DFT results

Calculations on Sc on the Hf site paired with an O vacancy (ScHf–VO) in monoclinic HfO₂ (on the O site with 4 Hf neighbours at a mean 2.20 Å, net spin 0 μB at charge -1 and 1 μB at charge -2) with HSE06 hybrid DFT (remark: the pair isn't bound at some charges; such barriers missed their lab check, and real ones can be far lower) yield a classical capture barrier from the configuration-coordinate curves (electron capture at charge -1) of 0.12 eV. With DD-r2SCAN, we obtain for S on the O site paired with the H interstitial (S_{O}–Hᵢ) in monoclinic Ga₂O₃ (on the O site with 3 Ga neighbours at a mean 1.91 Å, net spin 1 μB at charge +2 and 0 μB at charge +1) (remark: one charge is never the lowest (negative U); the pair isn't bound at some charges; the host also self-traps holes; such barriers missed their lab check, and real ones can be far lower) a classical capture barrier from the configuration-coordinate curves (hole capture at charge +1) of 0.05 eV and a Marcus capture barrier (hole capture at charge +1) of 0.03 eV. With DD-r2SCAN, we obtain for Fe on the Ga site paired with the F interstitial (Fe_{Ga}–Fᵢ) in hexagonal GaN (net spin 3 μB at charge +1 and 4 μB at charge 0, in a metastable form at charge +1) (remark: the same atoms are lower as another defect; the pair isn't bound at some charges; from an extrapolated curve; such barriers missed their lab check, and real ones can be far lower) a classical capture barrier from the configuration-coordinate curves (hole capture at charge 0) of 0.02 eV and a Marcus capture barrier (hole capture at charge 0) of 0.04 eV. With DD-r2SCAN, we obtain for a Si-on-C antisite defect paired with the F interstitial (Si_{C}–Fᵢ) in 4H-SiC (on the hexagonal site of C, net spin 1 μB at charge 0 and 0 μB at charge -1) (remark: one charge is never the lowest (negative U); from an extrapolated curve; such barriers missed their lab check, and real ones can be far lower) a classical capture barrier from the configuration-coordinate curves (hole capture at charge -1) of 0.40 eV.